Within HISS, a Ge dangling bond (backed by two Ge and one Si) with added SH near the interface of SiO2 on relaxed Si0.25Ge0.75(001) (0.5 Å into the Si0.25Ge0.75 from interface 2) (remark: one site in one model; one charge is only metastable; a lower structure may be missing; the passivant also bonds to other atoms; its rebonding leaves an atom further out short of a bond; its depth differs with its charge; the same calculation in HSE06 missed its lab check) is found to have a thermodynamic charge transition level ε(+2/+1) referenced to the Si₀.₂₅Ge₀.₇₅ valence band maximum of -0.08 eV and a thermodynamic charge transition level ε(+1/0) referenced to the Si₀.₂₅Ge₀.₇₅ valence band maximum of -1.01 eV.